First-principles data

Compound & Space group & System & Functional & Remark & Result \\
\hline
rhombohedral ZnInGaO$_{4}$ & R3m & arsenic-on-indium substitution, ordered model, neutral, 1e20 defects/cm³ & HSE06 (partly with r²SCAN force constants) + T-matrix and Boltzmann transport & the same calculation in r2SCAN missed its lab check; the real, disordered material conducts heat much less well & average phonon-defect scattering rate at 0.5 THz 0.017 ns⁻¹; average phonon-defect scattering rate at 1 THz 0.23 ns⁻¹; average phonon-defect scattering rate at 1.5 THz 1.2 ns⁻¹; average phonon-defect scattering rate at 2 THz 4.2 ns⁻¹; average phonon-defect scattering rate at 3 THz 58 ns⁻¹; average phonon-defect scattering rate at 4 THz 66 ns⁻¹ \\
zincblende BP & - & interstitial magnesium atom, charge +2, no free-carrier scattering, 1e20 defects/cm³ & r²SCAN + T-matrix and Boltzmann transport & this method missed its lab check on dopants that give free carriers & average phonon-defect scattering rate at 1.5 THz 0.049 ns⁻¹; average phonon-defect scattering rate at 2 THz 0.16 ns⁻¹; average phonon-defect scattering rate at 3 THz 0.89 ns⁻¹; average phonon-defect scattering rate at 4 THz 3.4 ns⁻¹; average phonon-defect scattering rate at 6 THz 31 ns⁻¹; average phonon-defect scattering rate at 8 THz 100 ns⁻¹ \\
3C-SiC & - & interstitial fluorine atom, charge +1, no free-carrier scattering, 1e20 defects/cm³ & PBEsol (partly with r²SCAN force constants) + T-matrix and Boltzmann transport & the same calculation in r2SCAN missed its lab check on dopants that give free carriers; the defect's scattering is probably a little low; from a small supercell, whose images affect the defect strongly; rough, as an atom is too loosely held to be harmonic & average phonon-defect scattering rate at 2 THz 0.17 ns⁻¹; average phonon-defect scattering rate at 3 THz 60 ns⁻¹; average phonon-defect scattering rate at 4 THz 3.2 ns⁻¹; average phonon-defect scattering rate at 6 THz 86 ns⁻¹; average phonon-defect scattering rate at 8 THz 72 ns⁻¹; average phonon-defect scattering rate at 12 THz 44 ns⁻¹ \\
c-BAs & - & carbon-on-arsenic substitution, charge -1, no free-carrier scattering, 1e20 defects/cm³ & HSE06 (partly with r²SCAN force constants) + T-matrix and Boltzmann transport & the same calculation in r2SCAN missed its lab check on dopants that give free carriers; from a small supercell, whose images affect the defect strongly & average phonon-defect scattering rate at 1.5 THz 0.14 ns⁻¹; average phonon-defect scattering rate at 2 THz 0.42 ns⁻¹; average phonon-defect scattering rate at 3 THz 2.0 ns⁻¹; average phonon-defect scattering rate at 4 THz 8.1 ns⁻¹; average phonon-defect scattering rate at 6 THz 46 ns⁻¹; average phonon-defect scattering rate at 8 THz 71 ns⁻¹ \\
beta-Si$_{3}$N$_{4}$ & P6$_{3}$/m & hydrogen-on-nitrogen substitution, 2c (on the threefold axis) N site, charge +2, no free-carrier scattering, 1e20 defects/cm³ & HSE06 (partly with r²SCAN force constants) + T-matrix and Boltzmann transport & the same calculation in r2SCAN missed its lab check on dopants that give free carriers; the defect's scattering is probably a little low; this method makes the pure crystal's conductivity far too high; rough, as a distortion around the defect is nearly unstable & average phonon-defect scattering rate at 2 THz 0.84 ns⁻¹; average phonon-defect scattering rate at 3 THz 31 ns⁻¹; average phonon-defect scattering rate at 4 THz 150 ns⁻¹; average phonon-defect scattering rate at 6 THz 96 ns⁻¹; average phonon-defect scattering rate at 8 THz 120 ns⁻¹; average phonon-defect scattering rate at 12 THz 120 ns⁻¹ \\
Si & - & interstitial argon atom, neutral, 1e20 defects/cm³ & PBEsol (partly with r²SCAN force constants) + T-matrix and Boltzmann transport & the same calculation in r2SCAN missed its lab check & average phonon-defect scattering rate at 1 THz 0.16 ns⁻¹; average phonon-defect scattering rate at 1.5 THz 0.97 ns⁻¹; average phonon-defect scattering rate at 2 THz 4.4 ns⁻¹; average phonon-defect scattering rate at 3 THz 83 ns⁻¹; average phonon-defect scattering rate at 4 THz 110 ns⁻¹; average phonon-defect scattering rate at 6 THz 150 ns⁻¹ \\
AlN & - & tantalum-on-aluminum substitution, charge +2, no free-carrier scattering, 1e20 defects/cm³ & HSE06 (partly with r²SCAN force constants) + T-matrix and Boltzmann transport & the same calculation in r2SCAN missed its lab check on dopants that give free carriers; the defect's scattering is probably a little low & average phonon-defect scattering rate at 2 THz 8.5 ns⁻¹; average phonon-defect scattering rate at 3 THz 210 ns⁻¹; average phonon-defect scattering rate at 4 THz 440 ns⁻¹; average phonon-defect scattering rate at 6 THz 120 ns⁻¹; average phonon-defect scattering rate at 8 THz 95 ns⁻¹; average phonon-defect scattering rate at 12 THz 120 ns⁻¹ \\
zinc-blende InP & F-43m & vacancy on P's site, charge +3, no free-carrier scattering, 1e20 defects/cm³ & r²SCAN + T-matrix and Boltzmann transport & this method missed its lab check on dopants that give free carriers; the defect's scattering is probably a little low; a lower structure may have been missed; this charge state may not be the stable one & average phonon-defect scattering rate at 0.5 THz 0.44 ns⁻¹; average phonon-defect scattering rate at 1 THz 12 ns⁻¹; average phonon-defect scattering rate at 1.5 THz 110 ns⁻¹; average phonon-defect scattering rate at 2 THz 100 ns⁻¹; average phonon-defect scattering rate at 3 THz 85 ns⁻¹ \\
bixbyite In2O3 & Ia-3 & C on O's site, charge -1, 1 unpaired electron, no free-carrier scattering, 1e20 defects/cm³ & r²SCAN + T-matrix and Boltzmann transport & this method missed its lab check on dopants that give free carriers; the defect's scattering is probably a little low; leaves out scattering by the defect's spin or reorientation; the change in the bonds probably reaches beyond the atoms calculated & average phonon-defect scattering rate at 0.5 THz 0.029 ns⁻¹; average phonon-defect scattering rate at 1 THz 0.47 ns⁻¹; average phonon-defect scattering rate at 1.5 THz 2.6 ns⁻¹; average phonon-defect scattering rate at 2 THz 10 ns⁻¹; average phonon-defect scattering rate at 3 THz 38 ns⁻¹; average phonon-defect scattering rate at 4 THz 40 ns⁻¹ \\
GaAs & - & phosphorus-on-gallium substitution, charge +2, no free-carrier scattering, 1e20 defects/cm³ & HSE06 (partly with r²SCAN force constants) + T-matrix and Boltzmann transport & the same calculation in r2SCAN missed its lab check on dopants that give free carriers; the defect's scattering is probably a little low & average phonon-defect scattering rate at 0.5 THz 0.0071 ns⁻¹; average phonon-defect scattering rate at 1 THz 0.13 ns⁻¹; average phonon-defect scattering rate at 1.5 THz 0.98 ns⁻¹; average phonon-defect scattering rate at 2 THz 12 ns⁻¹; average phonon-defect scattering rate at 3 THz 59 ns⁻¹; average phonon-defect scattering rate at 4 THz 5.5 ns⁻¹ \\
corundum (Al$_{2}$O$_{3}$) & - & indium-on-aluminum substitution, charge -2, In relaxed off the site, no free-carrier scattering, 1e20 defects/cm³ & HSE06 (partly with r²SCAN force constants) + T-matrix and Boltzmann transport & the same calculation in r2SCAN missed its lab check on dopants that give free carriers; the defect's scattering is probably a little low & average phonon-defect scattering rate at 2 THz 3.7 ns⁻¹; average phonon-defect scattering rate at 3 THz 130 ns⁻¹; average phonon-defect scattering rate at 4 THz 380 ns⁻¹; average phonon-defect scattering rate at 6 THz 200 ns⁻¹; average phonon-defect scattering rate at 8 THz 220 ns⁻¹; average phonon-defect scattering rate at 12 THz 280 ns⁻¹ \\
wurtzite GaN & P63mc & O on N's site, charge +1, no free-carrier scattering, 1e20 defects/cm³ & PBEsol (partly with r²SCAN force constants) + T-matrix and Boltzmann transport & the same calculation in r2SCAN missed its lab check on dopants that give free carriers; the defect's scattering is probably a little low & average phonon-defect scattering rate at 1 THz 0.0052 ns⁻¹; average phonon-defect scattering rate at 1.5 THz 0.030 ns⁻¹; average phonon-defect scattering rate at 2 THz 0.11 ns⁻¹; average phonon-defect scattering rate at 3 THz 1.0 ns⁻¹; average phonon-defect scattering rate at 4 THz 12 ns⁻¹; average phonon-defect scattering rate at 6 THz 16 ns⁻¹ \\
Ge & - & chromium on a lattice site, charge -1, 3 unpaired electrons, no free-carrier scattering, 1e20 defects/cm³ & HSE06 (partly with r²SCAN force constants) + T-matrix and Boltzmann transport & the same calculation in r2SCAN missed its lab check on dopants that give free carriers; leaves out scattering by the defect's spin or reorientation; from a small supercell, whose images affect the defect strongly & average phonon-defect scattering rate at 0.5 THz 7.0 ns⁻¹; average phonon-defect scattering rate at 1 THz 190 ns⁻¹; average phonon-defect scattering rate at 1.5 THz 40 ns⁻¹; average phonon-defect scattering rate at 2 THz 100 ns⁻¹; average phonon-defect scattering rate at 3 THz 73 ns⁻¹; average phonon-defect scattering rate at 4 THz 17 ns⁻¹ \\
baddeleyite-type HfO$_{2}$ & - & V_Hf, charge -4, no free-carrier scattering, 1e20 defects/cm³ & r²SCAN + T-matrix and Boltzmann transport & this method missed its lab check on dopants that give free carriers; the defect's scattering is probably a little low; the change in the bonds probably reaches beyond the atoms calculated; the host's anharmonic force constants fit less well than usual; a lower structure may have been missed; this charge state may not be the stable one & average phonon-defect scattering rate at 1.5 THz 29 ns⁻¹; average phonon-defect scattering rate at 2 THz 110 ns⁻¹; average phonon-defect scattering rate at 3 THz 140 ns⁻¹; average phonon-defect scattering rate at 4 THz 120 ns⁻¹; average phonon-defect scattering rate at 6 THz 150 ns⁻¹; average phonon-defect scattering rate at 8 THz 160 ns⁻¹ \\
BN & F-43m & interstitial Si, neutral, 1e20 defects/cm³ & PBEsol (partly with r²SCAN force constants) + T-matrix and Boltzmann transport & the same calculation in r2SCAN missed its lab check; from a small supercell, whose images affect the defect strongly & average phonon-defect scattering rate at 3 THz 11 ns⁻¹; average phonon-defect scattering rate at 4 THz 76 ns⁻¹; average phonon-defect scattering rate at 6 THz 340 ns⁻¹; average phonon-defect scattering rate at 8 THz 120 ns⁻¹; average phonon-defect scattering rate at 12 THz 290 ns⁻¹; average phonon-defect scattering rate at 16 THz 230 ns⁻¹ \\
AlSb & F-43m & C on Al's site, charge +1, no free-carrier scattering, 1e20 defects/cm³ & HSE06 (partly with r²SCAN force constants) + T-matrix and Boltzmann transport & the same calculation in r2SCAN missed its lab check on dopants that give free carriers; the defect's scattering is probably a little low & average phonon-defect scattering rate at 0.5 THz 0.023 ns⁻¹; average phonon-defect scattering rate at 1 THz 0.54 ns⁻¹; average phonon-defect scattering rate at 1.5 THz 7.8 ns⁻¹; average phonon-defect scattering rate at 2 THz 46 ns⁻¹; average phonon-defect scattering rate at 3 THz 87 ns⁻¹ \\